Simulation summary

- ordered Ba₀.₅Sr₀.₅Sn₂O₃ in Amm2, orthorhombic: SevenNet-l3i5 (machine-learned potential) mean atomic volume 20.9 Å³ per atom
- ZrHf₃C₃N in Amm2, orthorhombic: r²SCAN mean atomic volume 12.4 Å³ per atom
- SnPbS₂ in P4/mmm, tetragonal: PBEsol mean atomic volume 24.6 Å³ per atom
- ZrTiV3Ir in R3m: HSE03 mean atomic volume 15.5 Å³ per atom